{"formula": "gas-phase dissociation Mo(MeCp)(CO) → Mo(MeCp) + CO", "xc": "B2GP-PLYP-D3(BJ)//ωB97X-D3(BJ)", "remark": "not checked against measurements; a ground state's spin is unsure; spin-contaminated", "bond strength (BDE, 0 K) [eV]": 2.62}
{"formula": "gas-phase SbH2(SH) fragmentation yielding SbH2 and SH", "xc": "B2GP-PLYP-D3(BJ)//ωB97X-D3(BJ)", "remark": "not checked against measurements", "bond strength (BDE, 0 K) [eV]": 2.47}
{"formula": "gas-phase dissociation ScCl3(OMe2) → ScCl3 + Me2O", "xc": "PBE0-D3(BJ)//ωB97X-D3(BJ)", "remark": "not checked against measurements", "bond strength (BDE, 0 K) [eV]": 1.44}
{"formula": "gas-phase Co(CO)(NO)(OH2) fragmentation yielding Co(CO)(OH2) and NO", "xc": "B2GP-PLYP-D3(BJ)//ωB97X-D3(BJ)", "remark": "not checked against measurements; spin-contaminated; an electronic state is unsure", "bond strength (BDE, 0 K) [eV]": 1.72}
{"formula": "the gas-phase dissociation Sn(allyl)Cl3 → SnCl3 + allyl", "xc": "r²SCAN-D4//ωB97X-D3(BJ)", "remark": "not checked against measurements", "bond strength (BDE, 0 K) [eV]": 1.89}
{"formula": "gas-phase dissociation Me2NNH2 → (CH3)2NNH + H", "case": "parent molecule: 1,1-dimethylhydrazine", "xc": "r²SCAN-D4//ωB97X-D3(BJ)", "remark": "not checked against measurements", "bond strength (BDE, 0 K) [eV]": 3.16}
{"formula": "gas-phase dissociation GaMe2(GeH3) → GaMe2 + GeH3", "xc": "CCSD(T)//ωB97X-D3(BJ)", "remark": "not checked against measurements", "bond strength (BDE, 0 K) [eV]": 2.94}
{"formula": "the gas-phase dissociation Ir(Me-amd) → Ir + Me-amd", "case": "Me-amd: N,N'-dimethylacetamidinato", "xc": "ωB97M-V//ωB97X-D3(BJ)", "remark": "not checked against measurements; includes a large, rough spin-orbit shift", "bond strength (BDE, 0 K) [eV]": 2.92}